Calculated properties

With PBEsol, we obtain for Ag diffusion within the Σ5 symmetric tilt grain boundary with (210) boundary plane and [001] tilt axis in fcc Cu (remark: the same calculation in r2SCAN missed its lab check) a segregation energy from its most stable site in bulk Cu (negative if bound) of -0.56 eV.